Simulation summary

We ran r2SCAN+rVV10 on SmHIBr in R3m (remark: 4f levels left out) and found that its ΔE_hull is 5 meV atom⁻¹, its crystal density is 5.86 g/cm3 and its E_form (SOC) is -1.589 eV/atom.

When LaAg₂Al₂ in P4/nmm is calculated with DFT (r2SCAN), the colour parameter L* is 79, the color coordinate a* is -2, the b* is 1 and the C* is 2.

When CsI₇Br₁₂ in P1̄ is calculated with r2SCAN+rVV10, the minimum iodine–bromine bond distance d_min is 2.57 Å and the minimum cesium–bromine bond distance d_min is 3.67 Å.

We ran DFT (r2SCAN) on CaIrPdSi₂ in I4̄m2 and found that its E_form is -0.88 eV/atom.

When Sc₃GeC in Pm3̄m is calculated with DFT (r2SCAN), the cell volume per atom is 17.4 Å3/atom.

We ran DFT (r2SCAN) on Nb6MnAl2 in P-62m and found that its ρλ along the worst axis is 32.4 ×10⁻¹⁶ Ω m² and its transport spin polarisation is 3 %.

We ran r2SCAN+rVV10 on Cs₃Na₂SnP₃ in Cmce and found that its me* is 0.79 m_0.

We ran DFT (r2SCAN) on CeCuInS₃ in Cmcm and found that its hole effective mass along the b axis is 0.65 m_0, its mh* (∥ a) is 0.93 m_0 and its m*h,∥c is 1.7 m_0.

We ran r2SCAN+U+rVV10 on HgMn2SnCl8 in P2/m and found that its electron occupation of the 5d subshell per mercury atom is 10, its Hg 5d-band center vs. VBM (occupied states) is -6.40 eV, its electron occupation of the 3d subshell per manganese atom is 5.2, its Mn 3d-band center vs. VBM (occupied states) is -3.54 eV, its electron occupation of the 5s subshell per tin atom is 2.0 and its Sn 5s-band center vs. VBM (occupied states) is -4.57 eV.

We ran DFT (r2SCAN) on Ca₆Al₂Bi in Immm and found that its mean Ca Bader volume is 20.6 Å3, its mean Al Bader volume is 49.1 Å3 and its mean Bi Bader volume is 65.5 Å3.

When Ca₆Pd₃Au in P2₁/m is calculated with DFT (r2SCAN), the DOS at the Fermi level is 0.53 per eV per atom.

We ran DFT (r2SCAN) on Am₂Ge in P6̄2m and found that its electron occupation of the 6d subshell per americium atom is 1.8, its occupied Am 6d band centre relative to EF is -2.18 eV, its electron occupation of the 5f subshell per americium atom is 6.7, its occupied Am 5f band centre relative to EF is -0.75 eV, its electron occupation of the 4s subshell per germanium atom is 1.2 and its occupied Ge 4s band centre relative to EF is -7.91 eV.

When Rb₂Sc₂Sb₂S in I4/mmm is calculated with hybrid DFT (HSE06), the calculated Eg^SOC is 0.00 eV.

When GaF3 in Cmcm is calculated with DFT (r2SCAN), the conduction-band effective mass along a is 0.50 m_0, the electron effective mass me* along the c direction is 0.52 m_0 and the electron m* (∥ b) is 0.53 m_0.

We ran DFT (r2SCAN) on Pa₂Np₂S₇ in Cm and found that its electron occupation of the 6d subshell per protactinium atom is 2.4, its electron occupation of the 5f subshell per protactinium atom is 1.7, its Pa 5f-band center vs. VBM (occupied states) is -1.59 eV, its electron occupation of the 6d subshell per neptunium atom is 2.0, its electron occupation of the 5f subshell per neptunium atom is 4.2 and its Np 5f-band center vs. VBM (occupied states) is -0.78 eV.

We ran r2SCAN+rVV10 shifted to the HSE06 gap on RbNpCl₅ in C2/c and found that its principal index of refraction at λ = 589 nm with vibration direction 14° from c is 1.72, its refractive index at 589 nm for light polarized along b is 1.81 and its principal refractive index at 589 nm (39° from a) is 1.82.

When CsRbSr₂As₂ in P4mm is calculated with r2SCAN+rVV10, the electron occupation of the 4p subshell per arsenic atom is 4.9 and the As 4p-band center vs. VBM (occupied states) is -0.66 eV.

We ran DFT (r2SCAN) on Rh₂IrTe₆ in C2/m (remark: metallic, and in good metals electrons carry most of the heat) and found that its Pugh's ratio B/G is 1.83, its longitudinal elastic wave velocity (vl) is 4.17 km/s, its speed of sound (transverse waves) is 2.34 km/s, its vm is 2.60 km/s, its Debye characteristic temperature is 268 K and its lower limit of lattice thermal conductivity is 0.59 W/mK.

We ran hybrid DFT (HSE06) on cobaltous arsenate (Co₃(AsO₄)₂) in P2₁/c and found that its calculated band gap is 3.59 eV.

When Ba₃Sn₄P₆ in P2₁/m is calculated with r2SCAN+rVV10, the calculated minimum direct energy gap is 0.89 eV and the calculated Eg^SOC is 0.89 eV.

When Ca₆Sb₃P in P2₁/c is calculated with r2SCAN+rVV10, the rate of change of the band gap with pressure is -32.2 meV/GPa, the calculated band gap volume deformation potential is 1.16 eV, the calculated direct band gap deformation potential ∂Eg,dir/∂ln V is 1.16 eV and the K is 36.1 GPa.

When C₇H₅N₄Tl in C2/c is calculated with r2SCAN+rVV10, the valence band DOS mass is 4.2 m_0, the effective density of states in the valence band at 300 K is 2.2e+20 cm⁻³ and the VB1–VB2 splitting is 0.00 eV.

We ran DFT (r2SCAN) on UCuGa in P63/mmc and found that its ρλ along the worst axis is 29.2 ×10⁻¹⁶ Ω m².

We ran DFT (r2SCAN) on TaPd₄Cu in C2/m and found that its spectral reflectance R(λ) at 450 nm is 53 %, its spectral reflectance R(λ) at 550 nm is 56 %, its spectral reflectance R(λ) at 633 nm is 58 % and its spectral reflectance R(λ) at 650 nm is 58 %.

When La3GaSn6 in Cmmm is calculated with DFT (r2SCAN), the calculated Eg^SOC is 0.00 eV.

We ran DFT (r2SCAN) on La₄Zn₂O in I4/mmm (remark: metallic, and in good metals electrons carry most of the heat) and found that its electronic part of the thermal conductivity at 300 K derived from the electrical resistivity via the W–F law is 14 W/mK, its Pugh's ratio B/G is 2.58, its longitudinal elastic wave velocity (vl) is 3.77 km/s, its speed of sound (transverse waves) is 1.90 km/s, its vm is 2.13 km/s, its Debye characteristic temperature is 212 K and its lower limit of lattice thermal conductivity is 0.47 W/mK.

When La₂PtGa₂ in C2/m is calculated with DFT (r2SCAN), the La 5d partial density of states at the Fermi level per eV per La atom is 0.76, the La 4f partial density of states at the Fermi level per eV per La atom is 0.10, the Pt 5d partial density of states at the Fermi level per eV per Pt atom is 0.23, the Ga 4s partial density of states at the Fermi level per eV per Ga atom is 0.027 and the Ga 4p partial density of states at the Fermi level per eV per Ga atom is 0.67.

We ran DFT (r2SCAN) on Tm2O2(CN2) in P-3m1 and found that its Pugh's ratio B/G is 4.80, its longitudinal elastic wave velocity (vl) is 4.97 km/s, its speed of sound (transverse waves) is 2.01 km/s, its vm is 2.27 km/s, its Debye characteristic temperature is 286 K and its lower limit of lattice thermal conductivity is 0.90 W/mK.

When orthorhombic NH₄BF₄ is calculated with r2SCAN+rVV10, the bulk modulus B is 25 GPa. Experiment gives it a bulk modulus of 15.7 GPa.

When KCaGeCl₅ in C2/c is calculated with r2SCAN+rVV10, the VB1–VB2 splitting is 0.08 eV.

When YAl₇N₈ in Cm is calculated with r2SCAN + spin-orbit coupling, the VB spin splitting is 12 meV, the valence-band linear Rashba/Dresselhaus spin-splitting coefficient is 0.10 eV Å and the conduction-band spin splitting is 0.00 meV.

When Zr₂CuP in Amm2 is calculated with DFT (r2SCAN), the average interband contribution to Im(ε) in the 800–2500 nm range is 20.